Calculated properties

| crystal | symmetry | case | functional | remark | result |
|---|---|---|---|---|---|
| bare W(110) following chlorine adsorption, 1.2 × 10¹⁴ cm⁻² Cl added | - | removal of one surface atom as W(g), 0.85 nm^2 surface supercell | rev-vdW-DF2//r2SCAN+rVV10 | not checked against measurements; an upper bound | lowest-energy removal cost among the sites examined, any ligands taken off the surface 10.17 eV |
| gaseous IrCp(thf) | - | name: (cyclopentadienyl)(tetrahydrofuran)iridium | r2SCAN-D4//ωB97X-D3(BJ) | a ground state's spin is unsure | ΔE(triplet → singlet) excluding zero-point energy 0.20 eV |
| *SiH2I → *SiHI + *H over Cu(111) | - | - | r2SCAN+rVV10//rev-vdW-DF2 | the same calculation in rev-vdW-DF2 missed its lab check | E_a from the adsorbed reactant 0.70 eV |
| Si on the Ni sublattice at the Σ5 (310)[001] symmetric tilt GB of NiSi2 with the fluorite structure | - | preferred site, one antisite in every 0.92 nm² | r2SCAN meta-GGA | - | Si antisite to nearest Ni separation 2.27 angstrom; nearest-neighbor Si-Si separation around the Si antisite 2.36 angstrom; QTAIM charge of the Si antisite atom 0.29 e; Voronoi volume of the Si antisite 14.6 Å³ |
| Hf0.5Zr0.5O2 (Pca2₁) doped with Si at 6.25% of the cation sublattice | - | unstressed, one Hf15Zr15Si2O64 SQS, uniform polarization inversion, SA-type oxygen displacement across the cation planes, Pbcm structure on the path | r2SCAN+rVV10 | this method missed its lab check; real films switch at far lower fields | forward-switching intrinsic E_c, from the steepest gradient of the energy–polarization path 19.2 MV/cm; intrinsic coercive field from the maximum slope of the switching path, backward 19.1 MV/cm |
| amorphous In-Ga-Zn-O (In:Ga:Zn = 4:1:1) | - | O atom (bonded to 2 In and 2 Zn; 3.41 Å from the defect) at an O vacancy holding one H (charge -1; as H on metal; the missing O was bonded to 1 In and 2 Ga; nearest metals Zn at 1.7 Å, In at 1.8 Å, In at 2.3 Å, In at 2.4 Å and Ga at 3.5 Å) | r2SCAN meta-GGA | such values missed their lab check; a learned potential made the glass; metals trap two of the electrons, and in HSE06 such forms are almost never as stable as charge +1 | ¹⁷O C_Q 2.64 MHz; electric field gradient asymmetry parameter 0.56 |
| Mg and V co-doped wurtzite AlN (33.3% and 16.7% of cation sites, respectively) | - | relaxed lattice parameters and positions (zero stress), one Al24Mg16V8N48 SQS, no configurational averaging | r2SCAN+rVV10 | - | average Born dynamical charge of Al transverse to the c axis 2.74 e; mean c-axis Born effective charge of Al 2.83 e; average Born dynamical charge of V transverse to the c axis 3.39 e; mean c-axis Born effective charge of V 3.64 e; average Born dynamical charge of Mg transverse to the c axis 1.85 e; mean c-axis Born effective charge of Mg 2.14 e |
| Au3In | Pmmn | (101) top surface, current along [010], single crystal with fully diffuse surfaces, with the a axis shorter than b | r2SCAN + a Boltzmann size-effect model | not checked against measurements; its bulk resistivity comes from a calculation that missed its lab check | ρ_film (5 nm, 295 K) 21.9 μΩ-cm; ρ_film (10 nm, 295 K) 17.0 μΩ-cm; ρ_film (20 nm, 295 K) 14.4 μΩ-cm |
| isolated neutral Sr–Sb atom pair | - | lowest electronic state found, unrestricted calculation | scalar-relativistic LDA | unlike r2SCAN's | N↑ − N↓ at 0.3 Å separation 3 |
| In-Zn-O in the amorphous phase (In:Zn at. ratio 1:3) | - | Zn atom (neighbours O at 1.92, 1.97, 1.97 and 2.09 Å; nearest metal Zn at 2.89 Å; 2.38 Å from the defect) at interstitial H (charge 0; as H on metal; nearest metals Zn at 1.8 Å, Zn at 1.8 Å, Zn at 2.4 Å, Zn at 3.0 Å and Zn at 3.1 Å) | r2SCAN meta-GGA | a learned potential made the glass; the structure isn't a minimum in HSE06; this form is never the stable one in HSE06 | local s spin magnetization inside the PAW sphere -0.003 electrons; p spin population ρ_p inside the atom's PAW sphere -0.003 electrons; d contribution to the atomic spin moment inside the PAW sphere 0.003 electrons |
| Al–I bond scission on Al-terminated Al3Ti(110) (*Al(CH3CH(CH2)CH3)I2 → *Al(CH3CH(CH2)CH3)I + *I) | - | - | harmonic transition-state theory on r2SCAN+rVV10//rev-vdW-DF2 | the same calculation in rev-vdW-DF2 missed its lab check on barriers; an adsorbate has partly split | log10(k_f/s⁻¹) at 200 °C 11.8; log10(k_f/s⁻¹) at 300 °C 11.9; log10(k_f/s⁻¹) at 400 °C 12.0 |
| a free-standing (111) film of 5 cation layers cut from polar orthorhombic (Pca21) Hf0.5Zr0.5O2 | - | polar axis c, Hf and Zr in alternate planes, with 2 × (O replaced by NH) on each face per 45 Å² cell | r2SCAN+rVV10 | not checked against measurements | mean M–(μ_4-O) bond distance on the face with positive bound charge 2.19 angstrom; average q_Bader of O bound to 4 cations (P+ face) -1.35 e |